When ZnIn2Se2S2 [Cmm2] is calculated with DFT-LDA, the harmonic average of the effective mass of holes over crystal directions is 0.284 mₑ and the mixing energy relative to ZnIn2Se4 and ZnIn2S4 in the P-42m structure is 2.157 meV atom⁻¹.
We ran HSE06 hybrid DFT on a (10-10) film of CaLa2Te3 (about 12 Å thick ({211} on the underlying cubic axes), with Y for the outermost La) and found that its vacuum work function is 3.54 eV.
When a (11-20)-oriented Hf2NiCu3Al2 surface [P3m1] (8.3 Å film) is calculated with r2SCAN meta-GGA, the specific surface energy is 2.13 J/m^2.
When SrSbO2Cl [P21/m] is calculated with r²SCAN+rVV10, the ΔHf is -2.33 eV atom⁻¹.
When a lead atom occupying a gold lattice site (PbAu) in L10 AuCu [P4/mmm] (1 in 16) is calculated with r2SCAN meta-GGA (remark: doubtful: two programs disagree under PBEsol), the substitution energy is 0.99 eV.
We ran r²SCAN+rVV10 on a (11-20)-oriented CrAlF6 surface [R-3] (9.9 Å film) and found that its ionization potential is 8.45 eV.
We ran r2SCAN meta-GGA on a (010) film of HfZr3Nb (about 14 Å thick (on the ordered crystal's own axes), with Sc for the outermost Zr) and found that its vacuum work function is 3.68 eV.
We ran optPBE-vdW on Ti12FeCo3 [C2/m] (remark: doubtful: it includes the strain energy of another functional's geometry) and found that its mixing energy relative to Ti3Fe and Ti3Co in the Immm structure is 2.130 meV atom⁻¹.
We ran PET-OMat-S (machine-learned potential) on the (010) surface of MgCdS2 [Pmmn] (13.2 Å film) and found that its specific surface energy is 0.32 J/m^2.
When a (10-10)-oriented Mg4Rh2PtAu surface [R-3m] (6.4 Å film) is calculated with DFT (PBEsol), the computed VBM–CBM gap is 0.00 eV.
We ran rMS-RPBEl on Ba4SrAu5 [P4/mmm] and found that its DOS within ~0.4 eV of EF is 0.705 states/eV per atom.
We ran TM on SbP3S6 [Pmc21] (remark: doubtful: it includes the strain energy of another functional's geometry) and found that its mixing energy relative to Sb2S3 and P2S3 in the Pnma structure is 28.41 meV atom⁻¹.